Computed values

When the etch step (*Ge)(*Si)(*SiH)SiF + HF(g) → (*Ge)(*Si)SiF2 + *SiH2 (HF breaking the Si-Si dimer bond; Ge in place of one of the site's Si neighbours) on Si(100)-(2×1), with one H on each dimer atom (1.18 nm² cell) is calculated with transition-state theory on rev-vdW-DF2//r2SCAN+rVV10 (remark: r2SCAN+rVV10 missed its lab check on barriers), the base-10 logarithm of the forward rate per unoccupied site in s⁻¹, from the gas at 1 Torr, 25 °C is -14.3, the base-10 logarithm of the forward rate per unoccupied site in s⁻¹, from the gas at 1 Torr, 250 °C is -6.8, the base-10 logarithm of the forward rate per unoccupied site in s⁻¹, from the gas at 1 Torr, 600 °C is -2.7, the log10 of the kinetic constant in s⁻¹ for the adsorbed molecule passing over the barrier at 25 °C is -9.8, the log10 of the kinetic constant in s⁻¹ for the adsorbed molecule passing over the barrier at 250 °C is -0.3 and the log10 of the kinetic constant in s⁻¹ for the adsorbed molecule passing over the barrier at 600 °C is 4.8.